{"formula": "YSc₂InN₄", "sg": "R3̄m", "case": "-1.2% uniaxial strain along [0001]", "xc": "PET-MAD-S 1.6+D3(BJ) (machine-learned potential)", "energy relative to the unstrained cell [meV/atom]": 1.802, "uniaxial stress, positive in tension [GPa]": -4.037}
{"formula": "rocksalt hafnium(IV) carbide", "case": "+0.5% biaxial strain in the (001) plane", "xc": "SevenNet-0 (machine-learned potential)", "energy relative to the unstrained cell [meV/atom]": 1.163, "mean in-plane stress, positive in tension [GPa]": 2.925}
{"formula": "cubic indium mononitride", "case": "+2% biaxial strain in the (111) plane", "xc": "DFT (PBE)", "energy relative to the unstrained cell [meV/atom]": 9.225, "mean in-plane stress, positive in tension [GPa]": 4.804}
{"formula": "Cd₅S₂SeTe₂", "sg": "I4̄m2", "case": "-1.2% uniaxial strain along [001]", "xc": "AM05", "energy relative to the unstrained cell [meV/atom]": 0.316, "uniaxial stress, positive in tension [GPa]": -0.289}
{"formula": "Ta₂MoCo₉", "sg": "R3m", "case": "-1.6% biaxial strain in the (0001) plane", "xc": "EAM (force field)", "energy relative to the unstrained cell [meV/atom]": 7.689, "mean in-plane stress, positive in tension [GPa]": -6.537}
{"formula": "BiSbSeTe₂", "sg": "C2/m", "case": "+1.6% biaxial strain in the (100) plane", "xc": "rev-vdW-DF2", "energy relative to the unstrained cell [meV/atom]": 3.236, "mean in-plane stress, positive in tension [GPa]": 1.069}
{"formula": "MgCd₂Zn₃O₆", "sg": "C222", "case": "+4.5% shear strain between [100] and [010]", "xc": "SevenNet-0 (machine-learned potential)", "energy relative to the unstrained cell [meV/atom]": 4.591, "shear stress [GPa]": 2.370}
{"formula": "baddeleyite-type titanium(IV) oxide", "sg": "P2₁/c", "case": "+1% biaxial strain in the (100) plane", "xc": "PET-MAD-S 1.6 (machine-learned potential)", "remark": "doubtful", "energy relative to the unstrained cell [meV/atom]": -5.147, "mean in-plane stress, positive in tension [GPa]": -5.198}